When Au_Mg in MgO (charge 0, spin 1/2, about D4h symmetry, nucleus: Mg with 6 O at 2.09 to 2.12 Å, 2.99 Å from the atom with the most spin, mean of 4 alike) is calculated with DD-PBE0 on HSE06 geometries, the ²⁵Mg NQCC is 1.38 MHz and the N↑ − N↓ in the atom's Voronoi cell is -0.003 electrons.
When a free-standing (011) slab of polar orthorhombic (Pca21) HfO2 with 8 cation layers (polarization along c, per 37 Å² cell: 3 H2O on each side, 1 H⁺ removed from the positive side and added to the negative side) is calculated with PBEsol on r2SCAN+rVV10 geometries (remark: not checked against measurements; the bare film is only metastable), the total adsorption energy E_ads of H2O per cell, referenced to the clean film (negative = exothermic) is -9.269 eV.
We ran r2SCAN on the O_i–O_i center in hexagonal La2O3 (P-3m1, no. 164) (charge -2, at a 6-fold site of O, C1 symmetry, local vibrational mode: the highest of 6, mainly a stretch of O-O) (remark: its lab check passed, but had no case like this) and found that its harm. freq. is 925 cm^-1, its harmonic mode frequency ω (70-site supercell, Brillouin zone sampled at one point) is 925 cm^-1, its harmonic wavenumber ν̃ of the doubly ¹⁸O-labelled defect (both ¹⁶O replaced) is 900 cm^-1 and its harmonic LVM frequency (¹⁸O instead of ¹⁶O on one atom 1.46 Å away from the defect oxygen) is 899 cm^-1.
When the Se_P–V_In center in InP (lowest formation energy configuration for each q) is calculated with DD-r2SCAN (remark: the spin is unsure), the lowest principal elastic dipole moment at charge 0 (positive sign: defect expands the lattice) is -3.1 eV, the intermediate eigenvalue of the elastic dipole tensor in charge state 0 (positive for lattice expansion) is -3.1 eV and the highest principal component of the elastic dipole tensor, P_max (charge state 0, positive for expansion of the host) is 0.5 eV.
When Au_Mg in MgZn7Se8 (F-43m, no. 216) (ordered phase of the alloy) is calculated with DD-RSH-CAM (remark: spin-orbit coupling matters here, and is left out; less sure for a partly filled d or f shell; this method missed its lab check), the (+1/0) charge transition level above the VBM is 0.41 eV, the (+1/0) charge transition level below the CBM is 2.79 eV, the (0/-1) charge transition level above the VBM is 1.18 eV and the (0/-1) charge transition level below the CBM is 2.02 eV.
We ran PBEsol ΔSCF on r2SCAN+rVV10 geometries on a C atom (bonded to H, 2 C and Pt, and to Zr of the surface) of intact adsorbed Pt(MeCp)Me3 on hydroxylated monoclinic ZrO2(-111), with 4.5 bridging OH per nm² (coverage 0.75 per nm²) (remark: not checked against measurements) and found that its core-level C 1s binding-energy shift (relative to C bonded to H, 2 C and Pt in gaseous Pt(MeCp)Me3, 1.41, 1.43 and 2.33 Å from its heavy neighbours) is -1.11 eV.
We ran r2SCAN on HSE06 geometries on the Hf_Si–Mg_Si center in β-Si3N4 (charge -1, spin 1/2, about Cs symmetry, nucleus: Hf with 5 N at 1.98 to 2.64 Å, part of the defect, 1.98 Å from the atom with the most spin) and found that its N↑ − N↓ in the atom's Voronoi cell is -0.007 electrons.
We ran LDA on a single layer of NbOI2-type NbOI2 (+2% strain on the halogen-bridged axis, other lattice vector held, relaxed from a polar initial guess) (remark: not checked against measurements; it has no polar well) and found that its lattice constant along the metal-oxygen chain axis is 3.834 Å, its lattice constant along the halide-bridged axis is 7.550 Å, its vertical distance between the topmost and bottommost atoms is 4.50 Å, its metal dimerization d_long − d_short across the halogen bridges is 1.263 Å, its σ_2D along the metal–oxygen chains (tensile > 0) is 0.03 N/m and its 2D stress along the halogen-bridged axis (tensile positive) is 1.33 N/m.